Calculated properties

| formula | symmetry | functional | remark | theoretical VBM–CBM gap [eV] |
|---|---|---|---|---|
| monoclinic AlAgSeS | Cc, No. 9 | r2SCAN meta-GGA | - | 2.12 |
| Sr5Nb5O17 | Pnnm | r2SCAN meta-GGA | - | 0.00 |
| rhombohedral Ti2CN | R-3m, No. 166 | r2SCAN meta-GGA | - | 0.00 |
| monoclinic CsSbS2 | P2_1/c, No. 14 | r2SCAN+rVV10 | - | 2.15 |
| monoclinic HoO2H2Cl | P2_1/m, No. 11 | r2SCAN+rVV10 | 4f levels left out | 5.24 |
| triclinic In3ZnAsTe4 | P1, No. 1 | r2SCAN+rVV10 | - | 1.12 |
| trigonal CuPd3Sc2 | P-3m1, No. 164 | r2SCAN meta-GGA | - | 0.00 |
| monoclinic Ti4Lu2O11 | C2/c, No. 15 | r2SCAN meta-GGA | - | 3.54 |